First-principles data

compound & space group & case & functional & remark & result \\
\hline
non-crystalline In–Ga–Zn oxide with [In]:[Ga]:[Zn] = 4:2:3 & - & O atom (bonded to 2 In, 1 Ga and 1 Zn; 2.82 Å from the defect) at an O vacancy holding one H (charge -1; as H on metal; the missing O was bonded to 1 In, 1 Ga and 2 Zn; nearest metals In at 1.4 Å, In at 2.1 Å, In at 2.1 Å, Zn at 3.0 Å and Ga at 3.4 Å) & r2SCAN & not checked against measurements; a learned potential made the glass; metals trap two of the electrons, and in HSE06 such forms are almost never as stable as charge +1; without the cell's charged background, about 0.2 eV higher per unit of positive charge; with the core hole its sign may differ & O 1s binding energy shift in the initial-state approximation, relative to the O mean in the pristine film 0.63 eV; initial-state O 1s core-level binding energy shift relative to the same atom in the defect-free structure 0.06 eV \\
H interstitial in amorphous Ga-Zn-O (Ga:Zn = 1:1) & - & mean over samples & HISS + transition-state theory with r²SCAN prefactors & a learned potential made the glass; the activation energy is too high, to judge by measurements & common logarithm of the defect's effective diffusion coefficient in cm² s⁻¹, 100 °C, E$_F$ = E$_C$, trapping at charge -1 included -24.8; common logarithm of the defect's effective diffusion coefficient in cm² s⁻¹, 200 °C, E$_F$ = E$_C$, trapping at charge -1 included -19.7; common logarithm of the defect's effective diffusion coefficient in cm² s⁻¹, 300 °C, E$_F$ = E$_C$, trapping at charge -1 included -16.4; common logarithm of the defect's effective diffusion coefficient in cm² s⁻¹, 400 °C, E$_F$ = E$_C$, trapping at charge -1 included -14.1 \\
SiO$_2$(101) (α-cristobalite, single SiOH: 4.9 nm⁻²) & - & C atom (in C13H17HfO; bonded to 3 C and Hf; one of 2 alike) of the adsorbed product of the step O-H* + Hf(MeCp)2Me(OMe) → O-Hf(MeCp)2(OMe)* + CH4, areal coverage of 0.61 per square nanometer & PBEsol ΔSCF on r²SCAN+rVV10 geometries & its lab check passed, but had no case like this; the product may have lower forms & C 1s XPS peak position on a binding-energy scale zeroed at the adsorbate-free surface's vacuum level and calibrated with one measured line 290.35 eV \\
amorphous InGaZnO4 & - & In atom (neighbours O at 2.13, 2.17, 2.18, 2.25, 2.32 and 2.50 Å; nearest metal Zn at 3.06 Å; 4.35 Å from the defect) at an O vacancy (charge +1; the missing O was bonded to 1 In, 1 Ga and 2 Zn; nearest metals Zn at 1.6 Å, Ga at 1.9 Å, Zn at 2.3 Å, In at 3.0 Å and Ga at 3.2 Å) & HSE06 on r²SCAN geometries & a learned potential made the glass; the structure isn't a minimum in HSE06; this form is never the stable one in HSE06 & s-orbital spin population in the atom's PAW sphere 0.002 electrons; p contribution to the atom's net spin in its projector augmented-wave (PAW) sphere 0.000 electrons; d-orbital spin population in the atom's PAW sphere 0.000 electrons \\
a 6-atom Ru cluster on monolayer h-BN & - & lowest heaped or upright form & r²SCAN+rVV10 & - & minimum intra-cluster Ru-Ru bond length 2.22 Å; shortest distance to a surface B atom 2.30 Å; Bader net charge on the supported cluster (positive = electron-deficient) 0.35 e; net Hirshfeld spin moment of the cluster 1.8 μ_B; cluster–support adhesion energy, E$_{adh}$ (gas-phase cluster fixed in the adsorbed geometry as reference, positive for binding) 2.40 eV \\
Au & #225 & hydrogen hopping between interstitial positions, tunneling neglected, 1 bar H$_2$, assuming a dilute solution and no compound formation & r²SCAN + harmonic transition-state theory & this method missed its lab check on activation energies & log₁₀ of the permeability Φ (atoms m⁻¹ s⁻¹) at 100 °C 5.6; log₁₀ of the permeability Φ (atoms m⁻¹ s⁻¹) at 400 °C 11.8; log₁₀ of the permeability Φ (atoms m⁻¹ s⁻¹) at 800 °C 14.7 \\
intermetallic LiIrIn$_2$ & #225 & - & r2SCAN & not checked against measurements & Drude plasma frequency squared, (ħω_p,D)² 49.8 eV² \\
gaseous OsO2F⁻ & - & anion of: fluorodioxoosmium & ωB97M-V//ωB97X-D3(BJ) & - & spin multiplicity of the ground state 1 \\
gas-phase reaction TaCl4(NHiPr) → TaHCl4 + HN=CMe2 & - & - & PBE0-D3(BJ) & not checked against measurements & molar enthalpy of reaction, Δ_rH_m, at 298 K 199.0 kJ/mol; reaction entropy at 298 K and 1 bar 175 J/(mol K) \\
OH/H-terminated Si(100)-(2×1) (one of each per dimer, all OH on the same side of the dimer row) & - & cell's unreacted Si-H bonds (2, held in place) around the step O-H* + MoO2Cl2 → O-MoO2Cl* + HCl, simulation cell of 1.2 nm² & PBEsol Born charges & not checked against measurements; the product may have lower forms; rough, from few k-points & combined infrared band strength of their stretches following the step, for polarisation normal to the surface 16 km/mol \\
the reaction Ti(N(CH3)2)4(g) + 2 SiCl4(g) + 2 H2(g) → TiSi2(s) + 4 CH3NCH2(g) + 8 HCl(g) & - & - & RPBE//rev-vdW-DF2 & this method missed its lab check, putting depositions too far uphill & reaction energy (electronic) 9.48 eV; reaction free energy ΔG(T = 200 °C, p$_i$ = 1 bar for each gas) 3.84 eV; reaction free energy ΔG(T = 300 °C, p$_i$ = 1 bar for each gas) 2.81 eV; reaction free energy ΔG(T = 400 °C, p$_i$ = 1 bar for each gas) 1.77 eV \\
gas-phase bond fission of SiF$_2$(NiPr$_2$) yielding SiF(NiPr$_2$) + F & - & - & ωB97M-V//ωB97X-D3(BJ) & not checked against measurements & energy required to break the bond at T = 0 K 4.35 eV \\
the gas-phase ion-pair formation e⁻ + CF3O → COF2⁺ + F⁻ + e⁻ & - & parent molecule: trifluoromethoxy radical & PBE0-D3(BJ)//ωB97X-D3(BJ) & not checked against measurements & thermochemical threshold E$_{th}$(0 K) 10.62 eV \\
amorphous In-Ga-Zn oxide (In:Ga:Zn = 3:1:1) & - & Zn atom (bonded to 4 O; 3.91 Å from the defect) at an O vacancy (charge 0; the missing O was bonded to 2 In and 1 Zn; nearest metals In at 2.0 Å, Zn at 2.1 Å, In at 2.6 Å, In at 2.7 Å and Ga at 3.4 Å) & LAK on r²SCAN geometries & such values missed their lab check; a learned potential made the glass; it may ionize in a larger cell & ⁶⁷Zn quadrupole coupling constant (C_Q) 16.5 MHz \\
Ge-Ge bond-breaking step in germanium etching by aqueous F⁻ (cluster model GeH$_2$(OH)-GeH$_3$) & - & 3 added explicit waters, c(etchant) = 1 mol/L, along the associative path & LC-ωPBE-D3(BJ)/SMD//B3LYP-D4 & this method missed its lab check & G(reactant complex) − G(separated reactants) at 25 °C 32.2 kJ/mol; relative free energy ΔG of the adduct IM1 at 25 °C (separated reactants taken as zero) 55.2 kJ/mol; G(TS2) − G(separated reactants) for the Ge–Ge bond-breaking step at 25 °C 136.3 kJ/mol; second-intermediate free energy referenced to the free reactants (bond broken, entering group bonded to the centre, 25 °C) 130.7 kJ/mol; ΔG(INT3) vs. separated reactants (bond broken, new group on the center, 25 °C) 135.4 kJ/mol; Gibbs free energy of the fourth transition state (H transfer) relative to the separated reactants at 25 °C 141.2 kJ/mol \\
a single Ni adatom on monolayer MoSe2 & - & unreacted with the surface & rev-vdW-DF2 & the same calculation in r2SCAN+rVV10 missed its lab check; the program warned about an electronic state & adsorption energy relative to the isolated gas-phase atom (positive = exothermic) 3.01 eV \\
non-crystalline In–Ga–Zn oxide with [In]:[Ga]:[Zn] = 1:3:2 & - & O atom (bonded to 1 In, 1 Ga and 1 Zn; 2.98 Å from the defect) at interstitial H (charge -1; as a hydroxyl; nearest metals Ga at 2.4 Å, Zn at 2.7 Å, Ga at 2.9 Å, In at 3.1 Å and In at 3.2 Å) & LAK on r²SCAN geometries & such values missed their lab check; a learned potential made the glass; metals trap two of the electrons, and in HSE06 such forms are almost never as stable as charge +1; includes a lasting rearrangement of the glass & ¹⁷O QCC (C_Q) 4.81 MHz \\
amorphous indium-gallium oxide (1:1 In:Ga) & - & H atom (neighbours In at 2.44 Å (which has 5 O); nearest O at 2.69 and 2.73 Å; H at 0.760 Å) at an O vacancy holding two H (charge +1; as H2; the missing O was bonded to 1 In and 2 Ga; nearest metals Ga at 1.8 Å, In at 2.1 Å, Ga at 3.0 Å, Ga at 3.0 Å and Ga at 3.2 Å) & LAK on r²SCAN geometries & a learned potential made the glass; it may ionize in a larger cell; this form is never the stable one in HSE06 & s-orbital spin population in the atom's PAW sphere -0.002 electrons \\
alpha-Al$_2$O$_3$ & - & antimony substitutional on aluminum (Sb$_{\mathrm{Al}}$), charge state -2, off-center Sb, free-carrier scattering neglected, defect concentration 1×10²⁰ cm⁻³, 300 K, RTA & PBEsol (partly with r²SCAN force constants) + T-matrix and Boltzmann transport & the same calculation in r2SCAN missed its lab check on dopants that give free carriers; the defect's scattering is probably a little low; may not be converged in the phonon mesh; the change in the bonds probably reaches beyond the atoms calculated & ν at 50% cumulative κ$_L$ 4.3 THz; phonon mean free path ℓ at which the normalised accumulated κ is 50% 34 nm \\
isolated Ag adatom on the bare InP(110) surface & - & no chemical reaction with the support & rev-vdW-DF2 & the same calculation in r2SCAN+rVV10 missed its lab check & adsorption energy relative to the isolated gas-phase atom (positive = exothermic) 1.70 eV \\
gas-phase ion-pair formation e⁻ + In(allyl)2 → In(allyl)⁺ + allyl⁻ + e⁻ & - & - & r²SCAN-D4//ωB97X-D3(BJ) & not checked against measurements & thermochemical threshold E$_{th}$(0 K) 6.75 eV \\
zinc-blende AlAs & #216 & selenium substitutional on arsenic (Se$_{\mathrm{As}}$), chemical potentials referenced to the elemental phases & HSE06 & not checked against measurements & E$_{form}$ (E$_F$ at midgap) -0.37 eV; lowest-formation-energy charge state at midgap 1 e; formation energy E$_f$ of the defect with charge +1 for a Fermi level at the top of the valence band -1.42 eV \\
reaction [CH3][N]1[SiH]2[N]([CH3])[C]12[CH3]* → cyclo[C(CH3)(NCH3)N(CH3)SiH]* on Ir(111) & - & - & r²SCAN+rVV10//rev-vdW-DF2 & not checked against measurements; a pose with a barely broken bond is lower; a bond is so stretched that an adsorbate may be little more than its pieces & reaction energy E$_{rxn}$, non-interacting separate adsorbates 0.39 eV \\
Ga–N bond scission in Ga(OH)$_2$(H$_2$O)-NHGa(OH)$_2$(H$_2$O), a molecular model of GaN, via acidic hydrolysis with H$_3$O⁺ in water & - & 3 extra explicit H2O, [etchant] = 1 M, hydrolysis pathway & LC-ωPBE-D3(BJ)/SMD//B3LYP-D4 & this method missed its lab check; includes the metal's uptake of water; the metal may hold too few waters; forms with a further bridge, which can be much lower, were left out & G(reactant complex) − G(separated reactants) at 25 °C -19.7 kJ/mol; Gibbs free energy of activation for Ga–N bond cleavage at 25 °C relative to the separated reactants 46.5 kJ/mol; relative free energy of the product complex (PC) at 25 °C, with the sum of the isolated reactants set to zero -44.4 kJ/mol \\
NaAuGe (sodium gold germanide) & #44 & r2SCAN-relaxed structure, a < b < c & PBEsol + Boltzmann transport with a constant mean free path & not checked against measurements & [ρ(B) − ρ(0)]/ρ(0) (orbital, B ⊥ J, mean of three axes, Bλ = 100 T nm) 0.70 %; [ρ(B) − ρ(0)]/ρ(0) (orbital, B ⊥ J, mean of three axes, Bλ = 1000 T nm) 28 %; longitudinal orbital magnetoresistance Δρ/ρ at Bℓ = 100 T nm, averaged over three axes 0.41 %; longitudinal orbital magnetoresistance Δρ/ρ at Bℓ = 1000 T nm, averaged over three axes 15 % \\
Ni(PF$_3$)$_3$ on the Ni/Si-terminated NiSi(010) surface (b < a < c setting) & - & - & rev-vdW-DF2 & this method missed its lab check; the surface itself rearranges & ΔE$_{form}$ (ref. Ni(s), HF(g), PH$_3$(g), H$_2$(g)) -7.06 eV \\
bare Mo(110) & - & reaction GaMe3 → C3H8Ga* + H* (by C-H scission; GaMe3 = trimethylgallium) at a full inhibitor layer of butanethiol (bound by BuSH → C4H9S* + ½ H2; 5.9 per nm²), less one molecule per cell,, 1.54 nm² cell, gas at 10 Pa & transition-state theory on optB88-vdW//r²SCAN+rVV10 & not checked against measurements; from a constrained structure, not a true saddle; the top may be a constrained point on the way into the layer; with estimated vibrations & Arrhenius activation energy at 250 °C, relative to the adsorbed state 1.16 eV; log10 of the surface reaction rate constant relative to the adsorbed state, k in s⁻¹, T = 250 °C 0.9; decadic logarithm of the reaction probability per incident molecule at 250 °C -11.1 \\
gaseous ReI5⁺ & - & quartet, rearranged, cation of: rhenium pentaiodide & ωB97X-D3(BJ) & a ground state's spin is unsure & stockholder (Hirshfeld) charge on Re 0.17 e; minimum Hirshfeld atomic charge q(I) 0.09 e; max. Hirshfeld charge on one I atom 0.25 e; net Hirshfeld spin population at the Re site 1.40; minimum Hirshfeld atomic spin population ρ$_s$(I) 0.12; highest Hirshfeld-partitioned spin population at a single I center 0.61 \\
loss of one I atom from adsorbed BI$_2$ to the Cu(111) surface, leaving BI* and I* & - & - & RPBE//rev-vdW-DF2 & no saddle, as the path falls straight to the products & energy of the highest point on the proposed path relative to the adsorbed reactant 0.01 eV \\
CHNH$_2$(a) → CHNH(a) + H(a) on TiN(100)-N/Ti & - & - & rev-vdW-DF2 & this method missed its lab check; the barrier may be too low, as DFT didn't follow the whole path & barrier height from the adsorbed reactant to the transition state 1.05 eV \\
polar orthorhombic (Pca21) HfO$_2$ with Sn on 6.25% of the cation sites & - & σ = 0, Hf$_{30}$Sn$_2$O$_{64}$ SQS (one configuration), monodomain, direction 1 = longest axis, direction 3 = +P defined from the fluorite structure & LDA & not checked against measurements & e$_{33}$ -1.59 C/m²; e$_{31}$ -1.54 C/m²; e$_{32}$ -1.41 C/m²; e$_{15}$ -0.21 C/m²; e$_{24}$ 0.64 C/m² \\
flat, clean (010) facet of MnP-structured PdSi & - & 137 Å² surface supercell & r2SCAN & - & Δd$_{12}$ -9.0 % \\